crystal & symmetry & case & functional & remark & result & measured \\
\hline
Ga2SeS5 & P1 & (101) surface & r2SCAN+rVV10 & perhaps lowered by a distortion & surface formation energy 0.30 J/m^2 & - \\
InVO4 & Cmcm & - & HSE06 hybrid DFT & - & calculated minimum direct band gap 4.83 eV; density ρ 4.67 g/cc; decomposition energy (negative if stable) -27 meV/atom & InVO4 (phase not stated): density = 4.61 g/cm³ (crystalline phase) \\
tetragonal Zn2TiO4 & - & Ti on the Zn site (Ti(Zn)) & r2SCAN, against HSE06's band edges & - & ionisation energy of the defect's deepest level with respect to the closer band edge 0.91 eV & - \\
Ag2MgSiS4 & Pmn21 & (010) surface & the study of adsorption in HSE06+D4 (starting from r2SCAN's structures) & - & E_ads(O) from HSE06+D4 1.45 eV; E_ads(S) from HSE06+D4 1.06 eV; E_ads(O) − E_ads(S) (HSE06+D4) 0.385 eV & - \\
HfTaSe4 & C2/m & - & r2SCAN+rVV10 & - & barrier height for layer gliding 2.63 meV Å⁻²; energy barrier for interlayer sliding at the more resistant gap if two exist 2.63 meV Å⁻² & - \\
MnVO3 & P-1, #2 & - & r2SCAN+U & - & surface oxygen vacancy formation energy 4.68 eV & - \\
NaSrBr3 & Cmcm, #63 & - & r2SCAN meta-GGA & - & compression modulus 25 GPa & - \\
CoV2Se4 & C2/m, #12 & - & DFT (PBEsol) & - & magnetic moment per atom 0.00 μB per atom & - \\
LuSc15In16S48 & P1, #1 & - & HSE06+D3 & - & ΔHf -1.42 eV per atom & - \\
WSi31 & Cm & - & HSE06 hybrid DFT & - & calculated electronic band gap 1.11 eV & - \\
HfHg7As16 & P1, #1 & - & r2SCAN+rVV10 & - & density ρ 7.97 g/cc; decomposition energy (negative if stable) 143 meV/atom; E_coh 2.50 eV per atom; density of states at the Fermi energy 0.12 per eV per atom & - \\
Ba3ZnO4 & Pnma, #62 & - & r2SCAN+rVV10 & - & density ρ 6.44 g/cc; decomposition energy (negative if stable) 80 meV/atom; E_coh 4.99 eV per atom & - \\
Ga2MoO6 & Pbcn, #60 & - & r2SCAN+rVV10 & - & density ρ 6.05 g/cc; decomposition energy (negative if stable) 34 meV/atom; E_coh 5.33 eV per atom & - \\
La9Al5Se21 & R3, #146 & - & HSE06 hybrid DFT & - & ΔHf -1.86 eV per atom & - \\
TiNbC2 & R-3m, #166 & (10-14) facet & r2SCAN meta-GGA & - & ΔE_ads of undissociated H2O at the r²SCAN level -0.59 eV & - \\
Ca3Ag3Ga8 & Immm, #71 & (112) facet & r2SCAN meta-GGA & - & vacuum work function 3.64 eV & - \\